Computed values

InGaZnO4 in the amorphous phase, O atom (neighbours Zn at 1.96 Å (which has 5 O), In at 2.04 Å (5 O), In at 2.13 Å (6 O)), defect-free, quenched sample 1, rearranged to a lower-energy structure, broadened by 1 eV, energy axis aligned to the experimental ZnO peak by r²SCAN with a full core hole (remark: not checked against measurements; a learned potential made the glass) → peak cross-section of the O K-edge absorption (1st of 2 peaks) 1.00 Mb, peak cross-section of the O K-edge absorption (2nd of 2 peaks) 0.74 Mb
amorphous oxide with a metal composition of In:Ga:Zn = 2:1:2, O atom (neighbours Zn at 2.02 Å (which has 4 O), Zn at 2.03 Å (4 O), In at 2.19 Å (6 O), In at 2.19 Å (6 O)), pristine structure from quench run 2, 1 eV line broadening, absolute energy scale set by the measured peak of ZnO by LAK with a full core hole on r²SCAN geometries (remark: not checked against measurements; a learned potential made the glass) → peak cross-section of the O K-edge absorption (1st of 3 peaks) 1.24 Mb, peak cross-section of the O K-edge absorption (2nd of 3 peaks) 0.74 Mb, peak cross-section of the O K-edge absorption (3rd of 3 peaks) 0.47 Mb
amorphous oxide with a metal composition of In:Ga:Zn = 3:1:2, O atom (neighbours In at 2.09 Å (which has 5 O), In at 2.16 Å (6 O), In at 2.19 Å (6 O); 3.59 Å from the defect) at an O vacancy (charge +2; the missing O was bonded to 2 In and 1 Ga; nearest metals Ga at 2.4 Å, In at 2.6 Å, Ga at 3.2 Å, In at 3.3 Å and Zn at 3.4 Å), broadening width 1 eV, energies corrected to reproduce the experimental peak in ZnO by LAK with a full core hole on r²SCAN geometries (remark: not checked against measurements; a learned potential made the glass) → peak cross-section of the O K-edge absorption (1st of 2 peaks) 0.97 Mb, peak cross-section of the O K-edge absorption (2nd of 2 peaks) 0.69 Mb
amorphous oxide with a metal composition of In:Ga:Zn = 3:1:1, O atom (of a hydroxyl; neighbours In at 2.12 Å (which has 5 O), In at 2.31 Å (6 O); H at 0.979 Å; 0.98 Å from the defect) at interstitial H (charge +1; as a hydroxyl; nearest metals In at 2.5 Å, Ga at 2.6 Å, In at 2.7 Å, In at 2.7 Å and In at 2.8 Å), broadening width 1 eV, energies corrected to reproduce the experimental peak in ZnO by r²SCAN with half a core hole (remark: not checked against measurements; a learned potential made the glass) → peak cross-section of the O K-edge absorption (1st of 2 peaks) 0.73 Mb, peak cross-section of the O K-edge absorption (2nd of 2 peaks) 1.36 Mb
amorphous oxide with a metal composition of In:Ga:Zn = 1:3:6, O atom (neighbours Ga at 1.82 Å (which has 4 O), Zn at 1.97 Å (5 O), In at 2.03 Å (6 O)), pristine structure from quench run 4, 1 eV line broadening, absolute energy scale set by the measured peak of ZnO by LAK with a full core hole on r²SCAN geometries (remark: not checked against measurements; a learned potential made the glass) → peak cross-section of the O K-edge absorption (1st of 2 peaks) 0.76 Mb, peak cross-section of the O K-edge absorption (2nd of 2 peaks) 0.93 Mb
amorphous In-Ga-Zn oxide (In:Ga:Zn = 5:1:3), O atom (neighbours Zn at 1.95 Å (which has 4 O), Ga at 2.06 Å (5 O), In at 2.10 Å (5 O), In at 2.34 Å (6 O)), defect-free, quenched sample 4, 1 eV broadening, energy scale calibrated to ZnO's measured peak by r²SCAN with half a core hole (remark: not checked against measurements; a learned potential made the glass) → peak cross-section of the O K-edge absorption (1st of 3 peaks) 1.22 Mb, peak cross-section of the O K-edge absorption (2nd of 3 peaks) 0.99 Mb, peak cross-section of the O K-edge absorption (3rd of 3 peaks) 0.53 Mb
amorphous InZnO_x (In/Zn = 1/3), O atom (neighbours Zn at 2.02 Å (which has 4 O), Zn at 2.03 Å (4 O), Zn at 2.08 Å (4 O), In at 2.17 Å (6 O)), pristine structure from quench run 4, 1 eV line broadening, absolute energy scale set by the measured peak of ZnO by LAK with a full core hole on r²SCAN geometries (remark: not checked against measurements; a learned potential made the glass) → peak cross-section of the O K-edge absorption (1st of 3 peaks) 1.40 Mb, peak cross-section of the O K-edge absorption (2nd of 3 peaks) 0.61 Mb, peak cross-section of the O K-edge absorption (3rd of 3 peaks) 0.42 Mb
amorphous InGaO_x (In/Ga = 3/1), O atom (neighbours Ga at 1.82 Å (which has 5 O), In at 2.06 Å (7 O), In at 2.10 Å (6 O)), pristine structure from quench run 2, 1 eV line broadening, absolute energy scale set by the measured peak of ZnO by r²SCAN with half a core hole (remark: not checked against measurements; a learned potential made the glass) → peak cross-section of the O K-edge absorption (1st of 3 peaks) 0.73 Mb, peak cross-section of the O K-edge absorption (2nd of 3 peaks) 0.81 Mb, peak cross-section of the O K-edge absorption (3rd of 3 peaks) 0.95 Mb
amorphous oxide with a metal composition of In:Ga:Zn = 5:1:6, O atom (neighbours Ga at 1.86 Å (which has 4 O), Zn at 1.99 Å (4 O), Zn at 2.05 Å (4 O), Zn at 2.14 Å (4 O)), pristine structure from quench run 3, 1 eV line broadening, absolute energy scale set by the measured peak of ZnO by r²SCAN with half a core hole (remark: not checked against measurements; a learned potential made the glass) → peak cross-section of the O K-edge absorption (the only peak) 1.78 Mb
amorphous InZnO_x (In/Zn = 1/1), O atom (neighbours Zn at 1.97 Å (which has 4 O), In at 2.12 Å (6 O), In at 2.16 Å (6 O), Zn at 2.22 Å (5 O)), pristine structure from quench run 2, 1 eV line broadening, absolute energy scale set by the measured peak of ZnO by r²SCAN with a full core hole (remark: not checked against measurements; a learned potential made the glass) → peak cross-section of the O K-edge absorption (1st of 2 peaks) 1.29 Mb, peak cross-section of the O K-edge absorption (2nd of 2 peaks) 0.78 Mb
amorphous In-Ga-Zn oxide (In:Ga:Zn = 2:1:1), O atom (neighbours In at 2.15 Å (which has 5 O), In at 2.17 Å (6 O), In at 2.18 Å (6 O), In at 2.45 Å (6 O)), defect-free, quenched sample 4, 1 eV broadening, energy scale calibrated to ZnO's measured peak by r²SCAN with half a core hole (remark: not checked against measurements; a learned potential made the glass) → peak cross-section of the O K-edge absorption (1st of 3 peaks) 1.09 Mb, peak cross-section of the O K-edge absorption (2nd of 3 peaks) 1.02 Mb, peak cross-section of the O K-edge absorption (3rd of 3 peaks) 0.48 Mb
amorphous oxide with a metal composition of In:Ga:Zn = 4:2:3, O atom (neighbours Ga at 1.82 Å (which has 4 O), Ga at 1.83 Å (4 O), In at 2.20 Å (6 O)), pristine structure from quench run 3, 1 eV line broadening, absolute energy scale set by the measured peak of ZnO by r²SCAN with half a core hole (remark: not checked against measurements; a learned potential made the glass) → peak cross-section of the O K-edge absorption (1st of 3 peaks) 1.10 Mb, peak cross-section of the O K-edge absorption (2nd of 3 peaks) 0.93 Mb, peak cross-section of the O K-edge absorption (3rd of 3 peaks) 0.87 Mb